First-principles data

## a-Al<sub>2</sub>O<sub>3</sub> with OH coverage of 7.2 nm⁻², N atom (bonded to H and 2 C, and to Al of the surface) of intact adsorbed HNEt2, areal coverage of 0.90 per square nanometer
HSE06 ΔSCF on r²SCAN+rVV10 geometries results
remark: one small patch, and a learned potential made the glass; the surface is metastable, as it has a lower form
nitrogen 1s ionisation energy referred to the adsorbate-free surface's vacuum level after calibration against a single measured line: 405.74 eV